CoFe2Sr3O9 (P-3m1) was studied in mBEEF, where its DOS near EF (about ±0.4 eV) equals 0.319 states/eV per atom, its spin polarization near the Fermi level equals -48.12 % and its largest atomic spin magnetic moment equals 3.034 μB. Within optB88-vdW, RhZnBi4 (P4/mmm) (remark: doubtful) is found to have a DOS near EF (about ±0.4 eV) of 0.432 states/eV per atom. Pb substituting for Al in V3Al2C (P4132) (1 in 8) was studied in LDA, where its DOS near EF (about ±0.4 eV) equals 0.606 states/eV per atom. Bi substituting for Te in AuSbTe2 (Cmmm) (1 in 16) was studied in optB88-vdW, where its DOS near EF (about ±0.4 eV) equals 0.489 states/eV per atom. Pt4Pd5In4 (P-1) was studied in r²SCAN+rVV10, where its DOS near EF (about ±0.4 eV) equals 0.398 states/eV per atom. Within HSE06, AuPd9Ta2 (P4/mmm) is found to have a DOS near EF (about ±0.4 eV) of 0.174 states/eV per atom. In2Zn3Ge3N8 (Cmm2) was studied in HSE06, where its DOS near EF (about ±0.4 eV) equals 0.023 states/eV per atom. A neutral missing Se atom (v_Se) (site 1 of 5) in Pt2Ti2Se5Te3 (P3m1) (36-atom cell) was studied in LDA, where its DOS near EF (about ±0.4 eV) equals 0.530 states/eV per atom, its spin polarization near the Fermi level equals 13.06 %, its net magnetic moment of the simulation cell (spin only) equals 2.066 μB and its largest atomic spin magnetic moment equals 0.655 μB. Ti6PtAu (Pm-3) was studied in r²SCAN+rVV10, where its DOS near EF (about ±0.4 eV) equals 1.092 states/eV per atom. Zr3CaN4 (P63/mmc) was studied in LDA, where its DOS near EF (about ±0.4 eV) equals 0.257 states/eV per atom. Within HSE06, Sn2Ge3C (Cm) is found to have a DOS near EF (about ±0.4 eV) of 0.032 states/eV per atom. Within r²SCAN, a neutral missing Ba atom (v_Ba) (next to 4 Au and 8 Zn) in Zn3AuBa2 (Fmmm) (36-atom cell) is found to have a DOS near EF (about ±0.4 eV) of 0.665 states/eV per atom.